Task: estimate the r2SCAN ΔSCF on r2SCAN+rVV10 geometries result for an O atom (bonded to Mo) of intact adsorbed MoOCl4 on α-cristobalite SiO₂(101) with 4.9 Q³ silanols/nm² (θ = 0.61 nm⁻²) (remark: not checked against measurements).
Answer: chemical shift ΔEb of the oxygen 1s binding energy relative to oxygen bonded to molybdenum in MoOCl₄ vapour -1.13 eV, O 1s XPS shift due to initial-state effects, relative to Mo-bound O in MoOCl₄ vapor -0.35 eV and final-state contribution to the O 1s core-level shift relative to O bonded to Mo in gas-phase MoOCl₄ -0.78 eV

Q: What does LAK ΔSCF on r2SCAN geometries give for an O atom (neighbours Ga at 1.85 Å (which has 4 O), Ga at 1.87 Å (4 O), In at 2.13 Å (5 O)) in amorphous In-Ga-Zn-O (In:Ga:Zn = 1:3:2) (defect-free, melt-quenched sample 7) (remark: not checked against measurements; a learned potential made the glass)?
A: The O 1s BE shift vs. mean O BE of the defect-free film is 0.36 eV.

Task: estimate the HSE06 ΔSCF on r2SCAN geometries result for an O atom (neighbours Ga at 1.87 Å (which has 4 O), Zn at 1.97 Å (4 O), Zn at 2.07 Å (5 O), In at 2.36 Å (6 O)) in amorphous In-Ga-Zn oxide (In:Ga:Zn = 2:2:1) (defect-free, quenched sample 7) (remark: not checked against measurements; a learned potential made the glass).
Answer: O 1s BE shift vs. mean O BE of the defect-free film 0.24 eV

Q: What does PBEsol ΔSCF on HSE06 geometries give for an O atom (bonded to 1 Si at 1.60 Å and 1 Hf at 1.96 Å with an angle of 131°; 5.5 Å from the defect's centre; 0.6 Å into the amorphous SiO2 from the interface) at interstitial H (charge -1; 0.8 Å into the amorphous SiO2 from the interface) in a stack of monoclinic HfO2(001) on amorphous SiO2 (remark: atoms' shifts narrowly missed their lab check; one small model of the interface; includes this model's interface dipole)?
A: The O 1s BE shift vs. the mean BE inside defect-free m-HfO₂ is -0.29 eV, the O 1s initial-state BE shift relative to the average for atoms inside pristine monoclinic HfO₂ is -1.05 eV and the final-state relaxation contribution to the O 1s BE shift relative to the average for atoms inside pristine monoclinic HfO₂ is 0.76 eV.

Q: What does HSE06 ΔSCF on r2SCAN geometries give for an O atom (neighbours In at 2.07 Å (which has 5 O), Zn at 2.08 Å (4 O), In at 2.12 Å (5 O); 2.0 Å from the defect) at an O vacancy holding one H (charge -1; as H on metal; the missing O was bonded to 3 In and 1 Zn; nearest metals Zn at 1.5 Å, Zn at 1.7 Å, Zn at 1.8 Å, Zn at 2.4 Å and Zn at 3.2 Å) in non-crystalline InGaZnO₄ (remark: not checked against measurements; a learned potential made the glass; metals trap two of the electrons, and in HSE06 such forms are almost never as stable as charge +1; includes a lasting rearrangement of the glass; without the cell's charged background, about 0.2 eV higher per unit of positive charge)?
A: The O 1s BE shift vs. mean O BE of the defect-free film is -1.24 eV.

Q: What does HSE06 ΔSCF on r2SCAN geometries give for a hydroxyl's O at an O vacancy holding two H (charge +2) in amorphous indium-gallium oxide (3:1 In:Ga) (remark: a learned potential made the glass; without the cell's charged background, about 0.2 eV higher per unit of positive charge; some sites include a lasting rearrangement of the glass)?
A: The average O 1s chemical shift from the mean oxygen binding energy in the defect-free film (4 sites) is 1.74 eV, the O 1s binding energy minus its mean over O atoms in the defect-free film, lowest of 4 sites is 1.35 eV and the Eb(O 1s, highest of 4 sites) − Eb(O 1s, defect-free film mean) is 2.42 eV.

Q: What does PBEsol ΔSCF on r2SCAN geometries give for Ge on the Si site in Si₂N₂O [Cmc2₁, orthorhombic] (charge 0, atom: O with 1 Si at 1.62 Å and 1 Ge at 1.75 Å, 1.8 Å from the defect) (remark: such values missed their lab check)?
A: The ΔEB(O 1s) relative to the perfect crystal is -0.33 eV.

Task: estimate the PBEsol ΔSCF on r2SCAN geometries result for an O atom (bonded to 4 Hf at 2.04 to 2.83 Å; 2.6 Å from the defect's centre; 4.5 Å into the amorphous HfO2 from the electrode's outer plane) at an O vacancy (4.3 Å into the amorphous HfO2 from the electrode's outer plane) in a stack of TiN(001)/amorphous HfO₂/TiN(001) (remark: atoms' shifts narrowly missed their lab check; one small model of the interface; the stack has a lower, rebuilt form).
Answer: O 1s core-level shift relative to the same atom in the defect-free structure 0.09 eV, O 1s ΔBE, initial-state part (with defect minus without, same atom) 0.22 eV and final-state component of the O 1s CLS vs. the same atom in the defect-free cell -0.13 eV

Q: What does LAK ΔSCF on r2SCAN geometries give for an O atom (of a hydroxyl; neighbours In at 2.12 Å (which has 5 O), In at 2.16 Å (5 O), Zn at 2.46 Å (5 O); H at 1.040 Å; 1.04 Å from the defect) at interstitial H (charge +1; as a hydroxyl; nearest metals Zn at 2.4 Å, In at 2.5 Å, Zn at 2.6 Å, In at 2.7 Å and Zn at 2.7 Å) in amorphous indium-zinc oxide (1:1 In:Zn) (remark: a learned potential made the glass; includes a lasting rearrangement of the glass; without the cell's charged background, about 0.2 eV higher per unit of positive charge)?
A: The O 1s BE shift vs. mean O BE of the defect-free film is 0.80 eV.

Q: What does HSE06 ΔSCF on r2SCAN geometries give for an O atom (neighbours Ga at 1.89 Å (which has 4 O), Ga at 1.94 Å (4 O), In at 2.39 Å (6 O); 3.24 Å from the defect) at an O vacancy (charge 0; the missing O was bonded to 1 In and 2 Ga; nearest metals In at 1.7 Å, Ga at 1.8 Å, Ga at 2.5 Å, Ga at 3.3 Å and In at 3.4 Å) in amorphous indium-gallium oxide (2:1 In:Ga) (remark: not checked against measurements; a learned potential made the glass; includes a lasting rearrangement of the glass)?
A: The O 1s BE shift vs. mean O BE of the defect-free film is 0.50 eV.

Q: What does r2SCAN ΔSCF give for an O atom (of a hydroxyl; neighbours Ga at 1.88 Å (which has 5 O), In at 2.21 Å (6 O); H at 0.971 Å; 0.97 Å from the defect) at interstitial H (charge +1; as a hydroxyl; nearest metals Ga at 2.4 Å, In at 2.4 Å, Zn at 2.5 Å, Ga at 2.6 Å and Ga at 2.9 Å) in amorphous In-Ga-Zn-O (In:Ga:Zn = 2:3:1) (remark: a learned potential made the glass; without the cell's charged background, about 0.2 eV higher per unit of positive charge)?
A: The O 1s BE shift vs. mean O BE of the defect-free film is 1.76 eV.

Task: estimate the HSE06 ΔSCF on r2SCAN geometries result for an O atom (neighbours Ga at 1.81 Å (which has 4 O), Ga at 1.86 Å (4 O), In at 2.15 Å (6 O); 3.2 Å from the defect) at an O vacancy holding one H (charge +1; as H on metal; the missing O was bonded to 1 In and 2 Ga; nearest metals Ga at 1.7 Å, In at 2.2 Å, Ga at 2.8 Å, In at 3.4 Å and Ga at 3.6 Å) in amorphous indium-gallium oxide (1:1 In:Ga) (remark: not checked against measurements; a learned potential made the glass; includes a lasting rearrangement of the glass; without the cell's charged background, about 0.2 eV higher per unit of positive charge).
Answer: O 1s BE shift vs. mean O BE of the defect-free film 0.58 eV

Task: estimate the r2SCAN ΔSCF result for an O atom (neighbours Zn at 1.99 Å (which has 4 O), In at 2.07 Å (5 O), In at 2.24 Å (6 O); 2.63 Å from the defect) at interstitial H (charge -1; as H on metal; nearest metals In at 1.7 Å, In at 2.1 Å, Zn at 2.5 Å, In at 3.2 Å and In at 3.4 Å) in amorphous In-Ga-Zn oxide (In:Ga:Zn = 2:1:1) (remark: not checked against measurements; a learned potential made the glass; usually not the lowest form at this charge; includes a lasting rearrangement of the glass; without the cell's charged background, about 0.2 eV higher per unit of positive charge).
Answer: O 1s BE shift vs. mean O BE of the defect-free film -0.93 eV

Task: estimate the HSE06 ΔSCF on r2SCAN+rVV10 geometries result for an O atom (in OH; bonded to H, and to Zr of the surface; accepting an H bond from O) of reacted H2O (split into OH (on Zr) and H (on O)) on ZrO₂(1̄11) (monoclinic, clean surface) (θ = 0.75 nm⁻²) (remark: not checked against measurements; other products may be lower).
Answer: EB(O 1s) − EB(O 1s of O bonded to 2 H in gas-phase H₂O) -4.06 eV

Q: What does r2SCAN ΔSCF on HSE06 geometries give for an O atom (bonded to 2 Si at 1.62 to 1.64 Å with an angle of 123°; 0.4 Å from the defect's centre; 1.4 Å into the amorphous Si4O5N2 from the interface) at an N vacancy (charge 0; spin moment 1 μB; 1.0 Å into the amorphous Si4O5N2 from the interface) in a stack of (001)Si/Si₄O₅N₂ structure (remark: atoms' shifts narrowly missed their lab check; one small model of the interface; the mean of any spin-split line; atoms move off their sites)?
A: The O 1s core-level shift relative to the same atom in the defect-free structure is 0.85 eV.

Task: estimate the PBEsol ΔSCF on r2SCAN geometries result for Nb on the In site in bixbyite In₂O₃ [Ia3̄, cubic] (charge +2, on the In site with 6 O at 2.13 to 2.23 Å, atom: O with 1 Nb at 1.96 Å and 3 In at 2.27 to 2.37 Å, 2.0 Å from the defect) (remark: such values missed their lab check).
Answer: ΔEB(O 1s) relative to the perfect crystal 1.13 eV